tetragonal P4mm BaTiO3 (001) grown on a SrO-terminated SrRuO3(001) bottom electrode and capped with a Pt(001) top electrode, in short circuit, 17 cation planes ending in TiO2, cubic perovskite SrRuO3 and fcc Pt electrodes coherently matched to the film, abrupt single-domain model, P pointing from the top interface toward the bottom after self-switching from the opposite polarity; r2SCAN+rVV10 (remark: not checked against measurements; sensitive to spin; a band edge is near the Fermi level in r2SCAN+rVV10, so carriers may spill into the film); dielectric displacement at the film centre 31.7 μC cm⁻²
a shorted capacitor of tetragonal (P4mm) KNbO3 (001) between Co-ended CoAl(001) electrodes, 16 cation planes thick, ending in NbO2 below and KO above, CsCl-type CoAl strained to fit the film, abrupt single-domain model, polarized toward the top interface, reached by spontaneous reversal from the opposite polarity; r2SCAN+rVV10 (remark: not checked against measurements; sensitive to the k-mesh; carriers spilled into the film in r2SCAN+rVV10, so barriers and fields reflect a pinned band edge, not the interface); dielectric displacement at the film centre 30.0 μC cm⁻²